According to r2SCAN+rVV10, Ba2S6SnTi (P4mm) (-1.6% biaxial strain in the (001) plane) has a calculated band gap of 0.0 eV.
According to HSE06, Sr3Ca5Ni2S12 (R32) (-1.6% biaxial strain in the (11-20) plane) has a calculated band gap of 1.0 eV.
According to r²SCAN, OsP4 (C2221) has a calculated band gap of 0.9 eV. Experimentally, OsP4 (r, CdP4 type, P21/c) has a band gap of 0.4 eV (powder, 300 to 500 K, thermal gap, twice the resistivity activation energy, resistivity vs temperature).
At the evGW@r2SCAN level, Br6Ni2Pb (P-31m) shows a calculated band gap of 4.6 eV.
At the HSE06 level, Ca3ZnO (Pm-3m) (-2% biaxial strain in the (110) plane) shows a calculated band gap of 0.0 eV.
According to HSE06, Ca2GeSb2 (Cmc21) has a calculated band gap of 0.5 eV.
At the HSE06 level, Ag4Cl5Cu (R3m) shows a calculated band gap of 2.1 eV.
At the LDA level, TiMoNiSi3 (Amm2) shows a calculated band gap of 0.0 eV.
At the HSE06 level, NbTa6W5 (Immm) shows a calculated band gap of 0.0 eV.
At the DD-r2SCANH level, O2Sn (Fd-3m) (-1.2% uniaxial strain along [110]) shows a calculated band gap of 5.1 eV. Experiment gives unstrained O2Sn (phase not stated) a band gap of 3.6 eV (macroscopic bulk).
At the GW (G0W0@r2SCAN) level, Ba3O9Ti2Zr (Amm2) (+0.5% biaxial strain in the (001) plane) shows a calculated band gap of 3.6 eV.
According to HSE06, Au2SbSn (P4/mmm) (+0.8% uniaxial strain along [110]) has a calculated band gap of 0.0 eV.
At the LDA level, HfFeRhIn (F-43m) shows a calculated band gap of 0.0 eV.
According to HSE06, MgPt9Zr2 (P4/mmm) (+1% biaxial strain in the (110) plane) has a calculated band gap of 0.0 eV.
At the HSE12s level, MgNa2S3SeZr (C2/m) (C2/m order with 44% unlike pairs) shows a calculated band gap of 1.7 eV.
According to GGA-PBEsol, PdTa3 (Cmmm) has a calculated band gap of 0.0 eV.
According to LDA, Ag2BiK3NaSb (Imm2) has a calculated band gap of 0.7 eV.
At the HSE06 level, C15 Al2U (+1% uniaxial strain along [001]) shows a calculated band gap of 0.0 eV. In the lab, unstrained Al2U (Fd-3m) shows a band gap of 0 eV (a metal, no gap).
According to rVV10, C2F6Hg2O6S2 (P-1) (at 1.5 GPa) has a calculated band gap of 3.2 eV.
At the r²SCAN level, AuCaGa6 (P4/mmm) (+1.5% biaxial strain in the (001) plane) shows a calculated band gap of 0.0 eV.
At the HSE06 level, L10 NiPt (P4/mmm) shows a calculated band gap of 0.0 eV. Experimentally, Pt0.5Ni0.5 (alloy, disordered fcc, Fm-3m) has a band gap of 0 eV (a metal, no gap).
According to r²SCAN, Mn5Zn (Cmmm) (on the lattice of Mn5Al) (remark: doubtful) has a calculated band gap of 0.0 eV.
At the HISS level, AlNdSi2 (P-3m1) (+2.4% biaxial strain in the (0001) plane, other dimensions held) shows a calculated band gap of 0.0 eV.
At the r2SCAN+SOC level, AlCu2Ti (P4/mmm) shows a calculated band gap of 0.0 eV.
According to r²SCAN, BaLi2Nb2O7 (I4/mmm) has a calculated band gap of 2.1 eV.
According to r2SCAN0, Mg2TiO4 (Imma) (-1.6% biaxial strain in the (010) plane) has a calculated band gap of 6.2 eV.
According to PBEsol+SOC, Pt2W3 (P63/mmc) has a calculated band gap of 0.0 eV.
According to sX-LDA, BeHg2SSe2 (Imm2) has a calculated band gap of 0.6 eV.
According to B3LYP, AlO8Ta2Y (I-4) has a calculated band gap of 5.3 eV.
According to rSCAN, H2N2TiZr (P4mm) has a calculated band gap of 0.0 eV.
At the HSE06 level, C6Cu3LiNa2 (R32) (on the lattice of Na2LiAu3C6) shows a calculated band gap of 3.1 eV.
At the r²SCAN level, Cu4Al2InBS8 (C2) (+1% biaxial strain in the (001) plane) shows a calculated band gap of 1.7 eV.